## Rh [Fm-3m], free-standing wire, 0.43 nm across and running along [111],, 7 atoms per period
r²SCAN results
remark: magnetic here, unlike the bulk, perhaps spuriously; functionals differ widely on its moments
maximum atomic magnetic moment: 1.57 μB
lowest site magnetic moment (largest moment taken as positive): 1.04 μB
signed sum of atomic magnetic moments in the 7-atom cell: 10.46 μB

## SiFCH3 on Si-terminated NiSi2(111)
rev-vdW-DF2 results
q_ads (Bader): 0.12 e
work function change upon adsorption at one adsorbate per 1.15 nm²: -0.04 eV
ω_max of the adsorbate (harmonic): 3030 cm⁻¹

## adsorption system SiHOC(CH3)(CHC(CH3)(O)) on ruthenium (0001)
rev-vdW-DF2 results
remark: this method missed its lab check
ΔE_f [CH4(g)/H2O(g)/SiH4(g)/H2(g) reference]: 1.96 eV

## Mo [Im-3m], La_Mo at the (112) CTB
PBEsol on r2SCAN geometries results
remark: not checked against measurements
ΔE_seg (site adjacent to the fault plane, nearest position, negative = segregation favored): -0.195 eV
minimum segregation energy among sites near the fault, negative if attractive: -0.489 eV

## tungsten (110) surface, bare before adsorption, with 28.3 × 10¹⁴ F atoms/cm² adsorbed, reaction F(g) → F(surface), 0.85 nm² supercell
r2SCAN+rVV10 results
remark: this method missed its lab check; a rebuilt layer, which a real surface needn't reach
cumulative average reaction energy up to this coverage, starting from zero: -4.62 eV

## the reaction CH2CH* → CH2C* + H* on Al/Ir-terminated IrAl(110)
rev-vdW-DF2 results
remark: not checked against measurements
reaction energy for separately adsorbed reactants and products: 0.00 eV

## InCp adsorbed on fluorinated bixbyite In2O3(111), with 10.1 F per nm², coverage 0.56 per nm², intact
rev-vdW-DF2//r2SCAN+rVV10 results
remark: not checked against measurements; one of several forms of this termination; a bond of the surface opens
adsorption energy (negative if bound): -1.29 eV

## amorphous indium zinc oxide with an atomic In:Zn ratio of 2:1, In atom (bonded to 6 O; 3.56 Å from the defect) at an O vacancy holding two H (charge +2; as one H on metal and a hydroxyl; the missing O was bonded to 4 In; nearest metals In at 2.1 Å, In at 2.2 Å, In at 2.7 Å, In at 3.1 Å and In at 3.5 Å)
r²SCAN results
remark: not checked against measurements; a learned potential made the glass; without the cell's charged background, about 0.2 eV higher per unit of positive charge; with the core hole its sign may differ
initial-state In 1s core-level shift (CLS) from the mean In binding energy in the defect-free film: 0.14 eV
initial-state In 1s core-level shift (CLS) from the same atom's binding energy in the pristine structure: 0.11 eV

## gas-phase dissociative electron attachment e⁻ + SnMe2(SiH3) → SnMe2⁻ + SiH3
B2GP-PLYP-D3(BJ)//ωB97X-D3(BJ) results
remark: not checked against measurements
thermochemical threshold at 0 K: 0.91 eV

## gaseous SiHEt2⁺, singlet, cation of: diethylhydridosilicon
ωB97X-D3(BJ) results
zero-point energy E_ZP: 3.811 eV

## Pb2ZrTiO6 [R3m], interstitial Ni
r2SCAN with HSE06 band edges results
remark: a lower state may be missing; such peaks were too low in GaN
emission maximum assuming radiative hole capture by a center of charge +1: 0.98 eV

## gaseous HfCp(NMe2)2⁻, singlet, anion of: (cyclopentadienyl)bis(dimethylamido)hafnium
ωB97M-V//ωB97X-D3(BJ) results
remark: more diffuse functions might bind the anion more; the ion is at best metastable
E(triplet) − E(singlet): 0.41 eV

## NiAl [Pm-3m], suspended (111)-oriented film, 1.73 nm in thickness,, atomic layers: 21, termination: Al on both faces
r²SCAN results
optimized spacing between layers 1 and 2, counted from the top surface: 0.832 Å
optimized spacing between layers 2 and 3, counted from the top surface: 0.679 Å
optimized spacing between layers 3 and 4, counted from the top surface: 0.920 Å

## gas-phase dissociative ionization e⁻ + Ge(tBu)Cl3 → GeCl3⁺ + tBu + 2 e⁻
r2SCAN-D4//ωB97X-D3(BJ) results
remark: not checked against measurements
thermochemical threshold at 0 K: 11.36 eV

## SiH2CH2CHCH2* → SiHCH2CHCH2* + H* on Co/Si-terminated CoSi2(110)
harmonic transition-state theory on RPBE//rev-vdW-DF2 results
log₁₀ of the forward rate constant k_f (s⁻¹) at 200 °C: 9.6
log₁₀ of the forward rate constant k_f (s⁻¹) at 300 °C: 10.3
log₁₀ of the forward rate constant k_f (s⁻¹) at 400 °C: 10.8

## the gas-phase dissociative ionization e⁻ + Zr(OH)4 → Zr(OH)3 + OH⁺ + 2 e⁻
B2GP-PLYP-D3(BJ)//ωB97X-D3(BJ) results
remark: not checked against measurements
thermochemical threshold at 0 K: 18.33 eV